{"compound": "elementary step SiF2N(CH3)2* → N(CH3)2* + SiF2* on CoSi2(110) with mixed Co/Si termination", "method": "rev-vdW-DF2", "remark": "the saddle has no imaginary mode on a rigid slab", "nitrogen-silicon distance in the activated complex (bond being broken) [Å]": 3.00, "net QTAIM charge on the adsorbate in the transition state [e]": -0.54, "ΔE_ZPE‡ for the forward reaction [eV]": -0.06}